Within HSE06 hybrid DFT, an As dangling bond (backed by one Al, one Ga and one In) with added Br near the interface of Al2O3 on As-terminated In0.5Ga0.5As(001) (0.8 Å into the In0.5Ga0.5As from interface 2, the lower As-terminated (001) face of In0.5Ga0.5As against Al2O3) (remark: one site in one model; shallow levels aren't counted; a lower structure may be missing; the passivant doesn't stay bonded at the defect; the defect moves or rebonds away from this site) is found to have a defect charge q stable over the whole In$_{0.5}$Ga$_{0.5}$As bandgap of -1 e.